Computed values

Ni2RuIr2 [#12] / r²SCAN+rVV10 / density: 15.96 g/cm³ / energy above competing phases: 63 meV/atom / cohesive energy: 6.31 eV/atom / states at Fermi level: 1.12 per eV per atom
MgTaN2 [R-3m] / DFT-r2SCAN / density: 9.34 g/cm³ / energy above competing phases: 95 meV/atom / cohesive energy: 6.08 eV/atom / states at Fermi level: 0.25 per eV per atom
ScAl6N7 [#173] / DFT-r2SCAN / density: 3.32 g/cm³ / energy above competing phases: 68 meV/atom / cohesive energy: 5.86 eV/atom
KOsO3 [Pm-3m] / DFT-r2SCAN / density: 7.81 g/cm³ / energy above competing phases: 43 meV/atom / cohesive energy: 4.93 eV/atom
CdInAsTe [#160] / DFT-r2SCAN / density: 5.63 g/cm³ / energy above competing phases: 43 meV/atom / states at Fermi level: 0.00 per eV per atom
HfTiMoO7 [Cmcm] / DFT-r2SCAN / density: 5.67 g/cm³ / energy above competing phases: 73 meV/atom / cohesive energy: 6.55 eV/atom
LiY3ZnAs4 [R3m] / r²SCAN+rVV10 / density: 5.37 g/cm³ / energy above competing phases: 22 meV/atom / cohesive energy: 4.58 eV/atom / states at Fermi level: 0.04 per eV per atom
Cs3TaTe2S2 [#62] / r²SCAN+rVV10 / density: 4.58 g/cm³ / cohesive energy: 4.03 eV/atom
K3Sn(B12Br12)Br3 [#146] / DFT-r2SCAN / density: 3.01 g/cm³ / energy above competing phases: 17 meV/atom / cohesive energy: 4.06 eV/atom
InGeI3 [#161] / r²SCAN+rVV10 / density: 4.75 g/cm³ / energy above competing phases: 156 meV/atom / cohesive energy: 2.53 eV/atom
Na5Cd12In12 [#187] / DFT-r2SCAN / density: 6.02 g/cm³ / energy above competing phases: 98 meV/atom / cohesive energy: 1.65 eV/atom / states at Fermi level: 0.36 per eV per atom
Rb2Zn2Sb2I [#139] / DFT-r2SCAN / density: 4.88 g/cm³ / energy above competing phases: 19 meV/atom / cohesive energy: 2.25 eV/atom / states at Fermi level: 0.16 per eV per atom
InGe3Te [#156] / r²SCAN+rVV10 / density: 5.52 g/cm³ / energy above competing phases: 111 meV/atom / cohesive energy: 3.53 eV/atom
orthorhombic MgSiN2 / DFT-r2SCAN / density: 3.15 g/cm³ / energy above competing phases: -215 meV/atom / cohesive energy: 5.36 eV/atom [observed: density 3140 kg/m³ (ceramic, 300 K)]
ordered Rb1.5K0.5BaCu [#156] / DFT-r2SCAN / density: 2.48 g/cm³ / energy above competing phases: 27 meV/atom / cohesive energy: 1.86 eV/atom / states at Fermi level: 0.80 per eV per atom
chalcopyrite AgGaSe2 / r²SCAN+rVV10 / density: 5.69 g/cm³ / energy above competing phases: -28 meV/atom / cohesive energy: 3.42 eV/atom [observed: density 5.84 g/cm³ (chalcopyrite, X-ray), cohesive energy 3.651 eV per atom (mass spectrometry)]
MnCoGe [Ima2] / DFT-r2SCAN / density: 7.97 g/cm³ / energy above competing phases: -9 meV/atom / cohesive energy: 4.19 eV/atom / states at Fermi level: 0.29 per eV per atom
wurtzite BeTe / DFT-r2SCAN / density: 4.99 g/cm³ / energy above competing phases: 6 meV/atom [observed: BeTe (F-43m): density 5.09 g/cm³]
KTlAl2O4 [#61] / DFT-r2SCAN / density: 5.09 g/cm³ / energy above competing phases: 6 meV/atom / cohesive energy: 5.25 eV/atom
Ti3Cr2Ge3 [#193] / DFT-r2SCAN / density: 6.40 g/cm³ / energy above competing phases: 30 meV/atom / cohesive energy: 4.56 eV/atom / states at Fermi level: 0.87 per eV per atom
ScGeSbTe4 [#62] / DFT-r2SCAN / density: 5.42 g/cm³ / energy above competing phases: 43 meV/atom / cohesive energy: 3.33 eV/atom
ZrCoSb [#189] / DFT-r2SCAN / density: 8.39 g/cm³ / energy above competing phases: 292 meV/atom / cohesive energy: 4.79 eV/atom / states at Fermi level: 0.21 per eV per atom
CuSiO3 [#62] / r²SCAN+U / density: 4.49 g/cm³ / energy above competing phases: 89 meV/atom
ordered Mg0.25Cd0.75Te [#215] / r²SCAN+rVV10 / density: 5.27 g/cm³ / energy above competing phases: 2 meV/atom / cohesive energy: 2.61 eV/atom